Simulation summary

B3LYP-D4/C-PCM run on Si-N cleavage reaction in the SiN_x wet etch by aqueous H3PO4 (model cluster Si(NHSiH3)(NH2)2-NHSiH3), 3 further explicit waters, etchant at 1 mol/L, associative path (remark: this method missed its lab check; probably overstates the barrier, as another protonated group would leave first; ωB97M-V's Si-N barriers are far below those from measured etch rates) finished: Gibbs energy rise at 25 °C (between the two points that set ωB97M-V's barrier) = 45.7 kJ/mol
HSE06 hybrid DFT run on β-silicon nitride (space group P63/m), N vacancy (VN), in its lowest form at each charge (remark: the supercell may bias an open shell's anisotropy; not checked against measurements) finished: transition level above the valence band top at a hydrostatic volume change of -1.5% (+1/0) = 2.864 eV, transition level above the valence band top at a hydrostatic volume change of +1.5% (+1/0) = 2.835 eV, transition level above the valence band top at +2% biaxial strain in the (001) plane (+1/0) = 2.791 eV, transition level above the valence band top at -1% strain under uniaxial stress along [100] in the most favourable orientation (+1/0) = 2.752 eV
transition-state theory with Eckart tunneling on PBE0-D3(BJ)//ωB97X-D3(BJ) run on gas-phase oxidative addition Rh(C2H4)Cp + H2 → RhH2(C2H4)Cp (remark: the same calculation in ωB97M-V missed its lab check on rates; in ωB97M-V at 300 °C it's limited by collisions, so only an upper bound; overstated, as the saddle lies below the reactants; may be far slower at low pressure) finished: log10 of the rate constant in cm³ molecule⁻¹ s⁻¹ (100 °C, high-pressure limit) = -8.8, log10 of the rate constant in cm³ molecule⁻¹ s⁻¹ (200 °C, high-pressure limit) = -8.8, log10 of the rate constant in cm³ molecule⁻¹ s⁻¹ (300 °C, high-pressure limit) = -8.7, log10 of the rate constant in cm³ molecule⁻¹ s⁻¹ (400 °C, high-pressure limit) = -8.7
RPBE//rev-vdW-DF2 run on bond scission in adsorbed Si(CH3)3(N(CH3)2) yielding the adsorbates Si(CH3)3 and N(CH3)2 on the Mo(110) facet (remark: a lower path, on which other bonds change too, may exist; only an estimate, as no saddle converged; the reactant is unbound in this method, so this means little) finished: activation barrier from the adsorbed reactant = 1.27 eV
r²SCAN+rVV10 run on wurtzite GaN with substitutional Be on 12.5% of cations, charge-compensated by N vacancies on 4.17% of the N sublattice, stress-free, one quasi-random Ga42Be6N46 cell finished: mean Born effective charge of Ga (perpendicular to c) = 2.58 e, mean Born effective charge of Ga (along c) = 2.70 e, mean Born effective charge of Be (perpendicular to c) = 1.59 e, mean Born effective charge of Be (along c) = 1.71 e, mean Born effective charge of N (perpendicular to c) = -2.57 e, mean Born effective charge of N (along c) = -2.69 e
r²SCAN on HSE06 geometries run on zinc-blende GaP (space group F-43m), interstitial Ga, charge 0, spin 1/2, about Cs symmetry, nucleus: Ga with 3 P at 2.38 to 2.62 Å and 4 Ga at 2.67 to 2.76 Å, part of the defect, 2.67 Å from the atom with the most spin (remark: this charge is never the stable one; the state is in doubt) finished: net spin on the atom (in its Voronoi cell) = 0.050 electrons
harmonic transition-state theory on optB88-vdW//rev-vdW-DF2 run on O transfer from adsorbed MoO2Cl2 to the Mo/Si-terminated tetragonal MoSi2(110) surface to give MoOCl2* and O* (remark: the same calculation in rev-vdW-DF2 missed its lab check on barriers; it probably has a faster way to split) finished: log10 of the forward rate constant in s⁻¹ (200 °C) = 8.9, log10 of the forward rate constant in s⁻¹ (300 °C) = 9.6, log10 of the forward rate constant in s⁻¹ (400 °C) = 10.1, log10 of the backward rate constant in s⁻¹ (300 °C, per site at unit coverages) = 6.8, log10 of the reaction probability per collision from the gas (300 °C) = 0.0
r²SCAN + transition-state theory run on interstitial H in amorphous In-Ga-Zn oxide (In:Ga:Zn = 3:1:2) (remark: a learned potential made the glass; the activation energy is too high, to judge by measurements) finished: standard deviation over samples of the activation energy of the defect's diffusivity (charge +1, 100 to 400 °C) = 0.21 eV
HSE06 (partly with r²SCAN force constants) + T-matrix and Boltzmann transport run on diamond cubic Si (space group Fd-3m), Ge on Si's site, neutral, 1e20 defects/cm³ (remark: the same calculation in r2SCAN missed its lab check) finished: lattice thermal conductivity at 300 K (with only the defect's mass change) = 110 W/(m K), lattice thermal conductivity at 300 K (with only the defect's force-constant change) = 172 W/(m K)
r²SCAN-D4/SMD//B3LYP-D4 run on aqueous cleavage of the Si-O bond of C8H24O4Si4 (SMILES C[Si]1(C)O[Si](C)(C)O[Si:1](C)(C)[O:2][Si](C)(C)O1, between its mapped atoms) by OH⁻, 3 further explicit waters, etchant at 1 mol/L, associative path (remark: this method missed its lab check) finished: Gibbs energy barrier at 25 °C (largest rise from the reactants or any minimum reached first) = 87.3 kJ/mol, log10 of the Eyring rate per bond in s⁻¹ (25 °C, 1 mol/L of etchant) = -2.5
r²SCAN+rVV10 run on TiN(100) (clean surface), reaction Mo(NtBu)2(NMe2)2 → Mo(NtBu)2(NMe2)* + NMe2* (Mo(NtBu)2(NMe2)2 = bis(tert-butylimido)bis(dimethylamido)molybdenum) at a full inhibitor layer of trimethoxy(propyl)silane (bound by Si(nPr)(OMe)3 → SiC5H13O2* + CH3O*; 1.7 per nm²), less one molecule per cell,, 1.78 nm² cell (remark: not checked against measurements) finished: reaction energy (from the separated reactants to the adsorbed products) = -1.79 eV
r²SCAN on r²SCAN+rVV10 geometries run on a-SiO2 with OH coverage of 4.1 nm⁻², N atom (in C4H13N2Si; bonded to 2 C and Si) of the adsorbed product of the step O-H* + SiH(NMe2)3 → O-SiH(NMe2)2* + HNMe2, coverage 0.69 per nm² (remark: one small patch, and a learned potential made the glass; the surface is metastable, as it has a lower form; the product may have lower forms) finished: Bader charge of N (ground state) = -1.58 e, Bader charge of N (with the core hole, counting its charge) = -1.34 e, adsorbate's gain of Bader electrons with the core hole (which overstates the charge transfer) = 0.09
PBE0-D3(BJ)//ωB97X-D3(BJ) run on pre-reaction complex of the gas-phase ligand exchange Pt(CH2CHCH2)2 + Zn(C2H5)2 → Pt(CH2CHCH2)(C2H5) + Zn(CH2CHCH2)(C2H5), singlet (remark: not checked against measurements) finished: enthalpy at 298 K relative to the separated reactants = -33.8 kJ/mol
transition-state theory on r²SCAN+rVV10 run on Cu(111) (clean surface), bis(cyclopentadienyl)ruthenium adsorbed, 0.88 nm² cell finished: Arrhenius activation energy of molecular desorption (250 °C) = 0.71 eV, log10 of the prefactor of molecular desorption in s⁻¹ (250 °C) = 15.9, log10 of the rate constant of molecular desorption in s⁻¹ (150 °C) = 7.4, log10 of the rate constant of molecular desorption in s⁻¹ (250 °C) = 9.0, log10 of the rate constant of molecular desorption in s⁻¹ (350 °C) = 10.1, log10 of the rate constant of molecular desorption in s⁻¹ (450 °C) = 10.9
transition-state theory on optB88-vdW//r²SCAN+rVV10 run on OH-terminated disordered RuO2 layer on Ru(0001) at 3.8 OH/nm², modelling native ruthenium oxide, HfCl4 adsorbed on a full inhibitor layer of acetylacetone (enol) (bound by Hacac + OH* → C5H7O2* + H2O; 2.5 per nm²), 1.57 nm² cell, gas at 10 Pa (remark: not checked against measurements; its electronic state is in doubt; one patch of a glass that a learned potential made; with estimated vibrations) finished: log10 of the equilibrium fractional coverage by the intact molecule, ignoring reactions (250 °C) = 0.0
r²SCAN + a Boltzmann size-effect model run on CuAl2-type AgIn2, (100) top surface, current in that plane and perpendicular to [001], single crystal with fully diffuse surfaces (remark: not checked against measurements; its bulk resistivity comes from a calculation that missed its lab check) finished: thin-film resistivity at 295 K (5 nm thick) = 24.3 μΩ cm, thin-film resistivity at 295 K (10 nm thick) = 18.6 μΩ cm, thin-film resistivity at 295 K (20 nm thick) = 15.5 μΩ cm